Formula  Space group  System  Method  Average outward movement of the atoms coordinating the defect site [angstrom]  Maximum host-atom displacement [angstrom]
Fe4Pt3Ni9  Cmmm, #65  neutral point defect V_Fe (next to 8 Ni and 4 Pt), 32-atom cell  r2SCAN  -0.020  0.070